Simulation summary

1. surface reaction (CH₃)₃CNH₂_ads → CH₃C(CH₃)CH₃_ads + NH₂_ads at the Hf/N-terminated (100) surface of HfN: rev-vdW-DF2 (remark: this method missed its lab check) activation energy from the adsorbed reactant 1.32 eV, transition-state energy referenced to the vapour-phase reactant 0.05 eV
2. h-BN, Si dopant on a B site complexed with interstitial H, at the measured lattice, charge +1, spin 1/2, about Cs symmetry, nucleus: Si with 3 N at 1.69 to 1.80 Å, part of the defect and with the most spin: hybrid DFT (HSE06) (remark: this charge is never the stable one; the isotropic part lacks core polarization) A_iso(²⁹Si) -991 MHz, ²⁹Si dipolar hyperfine coupling T (A∥ = a_iso + 2T) -63.3 MHz
3. product complex of the gas-phase silylation TaH3Cp2 + SiH4 → TaH3(SiH3)Cp + CpH, spin-zero state: ωB97X-D3(BJ) scissile Ta–C bond distance 2.28 Å, Mayer bond order of the reaction's scissile Ta–C bond 2.40, scissile H–Si bond distance 2.99 Å, Mayer bond order of the reaction's scissile H–Si bond 0.00, Ta-Si bond distance (bond that forms during the reaction) 2.70 Å, Ta–Si Mayer BO (bond made in the reaction) 0.46
4. In-Ga-O in the amorphous phase (In:Ga at. ratio 1:2), In atom (with a share of the trapped electrons; neighbours O at 2.19, 2.20, 2.23, 2.27 and 2.29 Å; nearest metal In at 2.83 Å; 2.08 Å from the defect) at an O vacancy holding one H (charge -1; as H on metal; the missing O was bonded to 2 In and 2 Ga; nearest metals In at 1.8 Å, Ga at 2.0 Å, In at 2.1 Å, Ga at 2.5 Å and Ga at 3.7 Å): DFT (r2SCAN) (remark: such values missed their lab check, which had only other elements; a learned potential made the glass; metals trap two of the electrons, and in HSE06 such forms are almost never as stable as charge +1) C_Q(¹¹⁵In) -192 MHz, EFG tensor asymmetry 0.77
5. bixbyite In2O3 (Ia-3), As on O's site, net spin 0 μB at charge +3 and 1 μB at charge +2, in a metastable form at charge +3: HISS (remark: it has rearranged away from the named sites; a lower electronic state was found; one charge is never the lowest (negative U); one vibration describes it poorly; such values missed their lab check) Huang–Rhys S of the final charge state +3 after a vertical transition at the geometry of charge state +2 48, effective harmonic phonon energy of the q = +3 potential energy curve in the +3/+2 configuration coordinate diagram 52 meV, effective harmonic phonon energy of the q = +2 potential energy curve in the +3/+2 configuration coordinate diagram 36 meV
6. the reaction TaH(NH3)Cp2* → TaH(NH2)Cp2* + H* on N-terminated ε-TaN(10-11): rev-vdW-DF2 (remark: this method puts whole depositions too far uphill; an adsorbate's ring lies on the surface, and has nearly left its metal) ΔE_rxn (species adsorbed separately) -1.52 eV
7. amorphous phase of In-Ga-Zn-O with 10:1:1 cation stoichiometry, O atom (bonded to 4 In; 3.31 Å from the defect) at an O vacancy (charge +2; the missing O was bonded to 3 In and 1 Ga; nearest metals Ga at 2.0 Å, In at 2.3 Å, In at 2.4 Å, In at 2.9 Å and In at 3.5 Å): DFT (r2SCAN) (remark: such values missed their lab check; a learned potential made the glass; includes a lasting rearrangement of the glass) ¹⁷O quadrupole coupling constant (C_Q) -2.65 MHz, EFG tensor asymmetry 0.35
8. hexagonal La2O3 (P-3m1), Ge on La's site next to Ge on La's site, charge +1, spin 1/2, about C1 symmetry, nucleus: Ge with 4 O at 1.75 to 1.79 Å, part of the defect, 3.76 Å from the atom with the most spin: PBEsol on HSE06 geometries (remark: this charge is never the stable one) ⁷³Ge NQCC (eQV_zz/h) -18.9 MHz, net unpaired spin inside the atomic Voronoi polyhedron 0.002 electrons
9. aqueous-phase reaction of H₃PO₄, aided by H₃O⁺, with the silicon nitride model compound Si(NH₂)F₂-NHSiH₃ to break the Si–N bond, with 3 extra water molecules treated explicitly, 1 mol L⁻¹ preassembled etchant, via an associative pathway: LC-ωPBE-D3(BJ)/SMD//B3LYP-D4 (remark: this method missed its lab check; the change with temperature is unreliable; probably overstates the barrier, as another protonated group would leave first; ωB97M-V's Si-N barriers are far below those from measured etch rates) log10 of the per-bond transition state theory rate in s⁻¹ at 80 °C with 1 M preformed etchant complex 4.3, log10 of the per-bond transition state theory rate in s⁻¹ at 160 °C with 1 M preformed etchant complex 6.1
10. ZrSi₂ (Cmcm), Ru impurity, chemical potentials bounded by the elemental phases or spontaneous vacancy formation, competing compounds not considered: RPBE on r2SCAN geometries (remark: the same calculation in r2SCAN missed its lab check) equilibrium activation energy for diffusion by the Zr vacancy mechanism, relative to its most stable site (Zr-rich limit) 9.37 eV, Si-rich equilibrium activation enthalpy of diffusion via V_Zr, with its most stable site as the zero of energy 6.05 eV
11. the reactant complex of the gas-phase silylation MoF5 + SiH2Cl2 → Mo(SiHCl2)F4 + HF, doublet: r2SCAN-D4//ωB97X-D3(BJ) (remark: not checked against measurements) H − H(separated reactants) at 298 K -32.0 kJ/mol
12. ordered Ga₀.₁₂₅Al₀.₈₇₅N (Cm), K dopant on a Ga site, ordered alloy: hybrid DFT (HSE06) r_min(K–N), charge state q = -1 2.28 Å, K dopant offset from the lattice site at q = -1 0.18 Å, r_min(K–N), charge state q = -2 2.35 Å, K dopant offset from the lattice site at q = -2 0.12 Å